Computed values

Crystal	Symmetry	Theory	Remark	Calculated bandgap energy [eV]
K2PbSnCl6	R3	DFT-LDA	-	2.48
tetragonal BaPtTe	I41md, no. 109	HISS	doubtful	0.35